Computed values

Task: estimate the r²SCAN+U result for CaLaFeTiO₆ (#7) (at 300 kelvin).
Answer: median free path (heat carriers) 32 nm, median speed (heat carriers) 3.5 km/s and median lifetime (heat carriers) 9.8 ps

Q: What does r²SCAN+rVV10 give for Ba₂ZnAsN (#11) (at 300 kelvin)?
A: The median free path (heat carriers) is 25 nm, the median speed (heat carriers) is 1.9 km/s and the median lifetime (heat carriers) is 12 ps.

Task: estimate the r²SCAN+rVV10 result for MgHgSe₂ (#156) (at 300 kelvin).
Answer: median free path (heat carriers) 11 nm, median speed (heat carriers) 1.9 km/s and median lifetime (heat carriers) 4.9 ps

Q: What does r²SCAN+rVV10 give for tetragonal BiOCl (P4/nmm) (at 300 K)?
A: The median free path (heat carriers) is 13 nm, the median speed (heat carriers) is 1.9 km/s and the median lifetime (heat carriers) is 7.4 ps.

Task: estimate the r2SCAN result for KV₅Se₈ (#8) (at 300 kelvin).
Answer: median free path (heat carriers) 25 nm, median speed (heat carriers) 2.2 km/s and median lifetime (heat carriers) 10 ps

Task: estimate the r2SCAN result for Al(IO3)3 (P63) (at 600 K).
Answer: median free path (heat carriers) 14 nm, median speed (heat carriers) 2.3 km/s and median lifetime (heat carriers) 5.4 ps

Q: What does r²SCAN+U give for Na₅MnO₄ (#31) (at 300 kelvin)?
A: The median free path (heat carriers) is 24 nm, the median speed (heat carriers) is 3.1 km/s and the median lifetime (heat carriers) is 5.8 ps.

Task: estimate the r2SCAN result for LaGeSbO₆ (#149) (at 300 kelvin).
Answer: median free path (heat carriers) 30 nm, median speed (heat carriers) 3.1 km/s and median lifetime (heat carriers) 10 ps

Q: What does r²SCAN+rVV10 give for Ba2Sr2As2O (I4/mmm) (at 300 K)?
A: The median free path (heat carriers) is 28 nm, the median speed (heat carriers) is 2.2 km/s and the median lifetime (heat carriers) is 10 ps.

Task: estimate the r²SCAN+rVV10 result for indium oxychloride (#59) (at 300 kelvin).
Answer: median free path (heat carriers) 40 nm, median speed (heat carriers) 2.6 km/s and median lifetime (heat carriers) 16 ps

Q: What does r2SCAN give for NaYS2 (R-3m) (at 300 K)?
A: The median free path (heat carriers) is 18 nm, the median speed (heat carriers) is 2.7 km/s and the median lifetime (heat carriers) is 6.4 ps.

Task: estimate the r2SCAN result for Sb3O4Cl (P2/c) (at 300 K).
Answer: median free path (heat carriers) 6.5 nm, median speed (heat carriers) 1.8 km/s and median lifetime (heat carriers) 4.1 ps